At the HSE06 on r2SCAN+rVV10 geometries level, AlN (wurtzite), La content 16.7% of cation sites ((0001) film at +1% biaxial strain, one quasi-random Al40La8N48 cell, uniform polarization reversal through the layered hexagonal structure) (remark: not checked against measurements) shows a switching barrier of 397.2 meV per formula unit.
According to r2SCAN+rVV10, a loss peak (mostly the Sn-H stretch of SnH bonded to three Si) in the infrared difference spectrum (after less before, reacting groups only, field normal to the surface, 20 cm-1 line width) of the step Cl* + H* → HCl(g) (at neighbouring atoms of two dimers in one row (Si-Cl and Sn-H)) on otherwise clean Si(001)-2×1 (2.4 nm² cell) (remark: not checked against measurements; this method's intensities are noisy on Si and Ge, and weak ones by twofold or more; the product may have lower forms) has an infrared intensity lost (per cell, as that of one line of the same height) of 32 km/mol.
According to HSE06 on r2SCAN geometries, a Zn atom (neighbours O at 1.86, 1.87 and 1.92 Å; nearest metal Zn at 2.96 Å; 2.77 Å from the defect) at interstitial H (charge +1; as a hydroxyl; nearest metals Zn at 2.4 Å, Ga at 2.5 Å, Zn at 2.6 Å, Zn at 2.8 Å and Zn at 2.9 Å) in amorphous multicomponent oxide with In, Ga and Zn cations in a mole ratio of 1:3:6 (remark: such values missed their lab check; a learned potential made the glass) has a quadrupole coupling C_Q of ⁶⁷Zn of 53.9 MHz and a field-gradient asymmetry η of 0.31.
According to LAK + Landauer transport, the asymmetric Σ3 [1-10] tilt grain boundary with (552)/(112) boundary planes in fcc Al (remark: the same calculation in r2SCAN missed its lab check) has a specific resistance of 0.221 fΩ m², a mean electron reflection probability (incident from the (552) grain) of 22.1 %, a mean electron reflection probability (incident from the (112) grain) of 24.2 % and a Landauer conductance per area of 1.052 ×10¹⁵ S/m².
According to HSE06 ΔSCF on r2SCAN+rVV10 geometries, a Hf atom (in C9H24HfN3; bonded to 3 N, and to 2 O of the surface) of the adsorbed product of the step Hf(NEtMe)4 → Hf(NEtMe)3* + NEtMe* on wurtzite (B4) ZnO with a bare (10-10) surface (coverage 0.75 per nm²) (remark: not checked against measurements; the product may have lower forms; less sure for a transition metal in a compound) has a core-level Hf 4f7/2 binding-energy shift (relative to Hf bonded to 4 N in gaseous Hf(NEtMe)4) of 1.07 eV.
At the RPA+rSE@PBEsol//r2SCAN+rVV10 level, H2S/β-Si3N4(10-10) with 4.5 NH2 and 4.5 NH per nm² (coverage 0.76 per nm², intact) (remark: not checked against measurements) shows an adsorption energy (negative if bound) of -0.37 eV.
At the r²SCAN level, W migration by the interstitial mechanism in HfN (Fm-3m) (remark: not checked against measurements) shows a migration barrier (in all three dimensions) of 1.83 eV and a solution energy at the highest saddle (against bulk W) of 13.38 eV.
According to rev-vdW-DF2, solid In(C12H22N3)(Me)2 (C12H22N3 has SMILES CN(C)Cc1ccc(CNC(C)(C)C)[n-]1) (molecular crystal, space group P21/c, 4 formula units per primitive cell, hypothetical packing copied from the Al analogue) (remark: this method missed its lab check on differences between like compounds; the real compound may be bridged, and far less volatile; this functional's sublimation energies depend on the pseudopotentials) has a static sublimation energy (no vibrations) of 124.4 kJ/mol, a sublimation enthalpy at 298 K (estimated as the static energy minus 2RT) of 119.4 kJ/mol, an energy to separate the crystal into unrelaxed molecules of 137.1 kJ/mol and an energy change of a free molecule on relaxing from its shape in the crystal of -12.7 kJ/mol.
According to a collision-limit estimate on ωB97M-V//PBE0-D3(BJ) with Lindemann falloff, the gas-phase reaction AlH2(dmap) → AlH2(CH3NCH2CH(CH3)O) + CH3 (dmap: 1-dimethylamino-2-propoxide) (remark: not checked against measurements) has a log10 of an upper bound on the rate constant in s⁻¹ (300 °C, in 100 Pa of N2) of -10.1.
At the rev-vdW-DF2 level, the reaction CH2C* → CHC* + H* on Si-terminated IrSi(011) (axes b < a < c) shows a C-H distance in the transition state (breaking bond) of 1.44 Å, a magnitude of the transition state's imaginary frequency (rigid slab) of 977 cm-1, a net Bader charge on the adsorbate in the transition state of -0.86 e and a zero-point correction to the forward barrier of -0.18 eV.
According to r²SCAN, boron replacing aluminum in ordered In0.125Al0.875N (Cm, no. 8) (an ordered alloy, on the 4b site with 4 N neighbours at a mean 1.89 Å) has a Bader charge of the B atom (defect charge +1) of 2.25 e and a Bader charge of the B atom (defect charge 0) of 2.19 e.
According to PBE0-D3(BJ)//ωB97X-D3(BJ), the gas-phase dissociative electron attachment e⁻ + SiF2(NHMe) → SiF(NHMe) + F⁻ (remark: not checked against measurements) has a thermochemical threshold energy at 0 K of 1.28 eV.
At the optB86b-vdW on r2SCAN geometries level, vacancy-mediated migration of copper in WSi2 (I4/mmm, no. 139) (on Si's site, paired with a vacancy of Si, rich limits set by the pure elements or spontaneous vacancies, ignoring other compounds) (remark: the same calculation in r2SCAN missed its lab check; may not be converged with the cell's size; diffusion in real samples may be far faster) shows an activation energy of diffusion with equilibrium vacancies (W-rich) of 2.52 eV and an activation energy of diffusion with equilibrium vacancies (Si-rich) of 2.98 eV.
At the optB88-vdW//rev-vdW-DF2 level, RhF3 (R-3c, no. 167) (remark: not checked against measurements) shows a harmonic enthalpy of formation at 298 K (from solid Rh and F2 gas at 1 bar) of -1.685 eV/atom.
At the scalar-relativistic LDA level, the Ni + Tc system (two neutral atoms in free space) (lowest electronic state found, relative to the separate atoms) (remark: not checked against measurements) shows an interaction energy (0.3 Å apart) of 7725.3 eV, an interaction energy (0.35 Å apart) of 5184.0 eV, an interaction energy (0.4 Å apart) of 3594.7 eV, an interaction energy (0.45 Å apart) of 2558.2 eV, an interaction energy (0.5 Å apart) of 1874.0 eV and an interaction energy (0.6 Å apart) of 1009.7 eV.
According to RPBE//rev-vdW-DF2, loss of one Cl atom from adsorbed SiClI3 to the surface, forming SiI3* and Cl*, on Si-terminated TiSi2 (C54) (111) (remark: not checked against measurements) has a reaction energy (each species adsorbed separately) of -0.71 eV.